DFT results

Calculations on a Ga atom (neighbours O at 1.80, 1.84, 1.85 and 1.86 Å; nearest metal In at 2.97 Å; 4.5 Å from the defect) at an O vacancy holding one H (charge 0; as H on metal; the missing O was bonded to 2 Ga and 1 Zn; nearest metals Zn at 1.6 Å, Ga at 1.9 Å, Ga at 2.7 Å, Zn at 2.8 Å and Zn at 3.6 Å) in low-density amorphous structure of InGaZnO<sub>4</sub> at 5.24 grams per cubic centimetre with LAK on r2SCAN geometries (remark: not checked against measurements; a learned potential made the glass; the isotropic part lacks core polarization; this form is never the stable one in HSE06) yield an isotropic component of the ⁶⁹Ga hyperfine coupling tensor of 49.7 MHz, a ⁶⁹Ga hyperfine tensor eigenvalue closest to zero of 47.0 MHz, a ⁶⁹Ga hyperfine tensor eigenvalue of second-largest magnitude of 47.2 MHz and a ⁶⁹Ga hyperfine tensor eigenvalue of greatest magnitude of 55.1 MHz.